DFT results

* α-Al2O3 (surface orientation (1-102), no adsorbates), ordered monolayer of the phosphonic acid C10H6F17O3P (R-PO(OH)2 → RPO3H* + H*, R = 1H,1H,2H,2H-perfluorodecyl, H* on a surface anion), 2.05 molecules per square nanometre, with 1 in the computational cell: rev-vdW-DF2 (remark: this kind of calculation missed its lab check; such tilts were far too large) cant angle of the chains from the surface normal 61 °
* initially bare Pd(111), after adsorbing 15.3 F per nm², 0.79 nm² cell: r²SCAN+rVV10 (remark: a rebuilt layer, which a real surface needn't reach; its electronic state is in doubt; r2SCAN+rVV10's magnetism here may be an artefact) number of broken back bonds per cell 22